HSE06 gives FePt5 (Cmmm) a net spin moment of 1.0 μB/atom.
revTPSS gives FeSb2 (Pnnm) a near-Fermi-level density of states (DOS, window half-width ≈ 0.2 eV) of 0.248 states/eV per atom.
HSE06 predicts that MgHg3Te4 (P-43m) has a calculated minimum direct band gap of 0.714 eV.
r²SCAN gives NbNiSi2 (P4/nmm) (remark: without LO-TO splitting) a highest-frequency Γ mode without LO–TO splitting of 394 cm^-1.
GGA-PBEsol gives MgHf3As4 (Pm-3m) an incompressibility of 117 GPa.
HSE06 predicts that MgCd2Zn3Te6 (Cm) has a mean atomic volume of 32 Å³ per atom.
vdW-DF2 gives NbSnS4 (C2/m) a mean atomic volume of 24 Å³ per atom.
G0W0+BSE predicts that Al2TeSe4 (I4/m) (-1% uniaxial strain along [110]) (remark: doubtful: the k-mesh, or the interpolation on it, may be too coarse) has an electron–hole binding energy of the lowest direct excitonic state of 0.396 eV.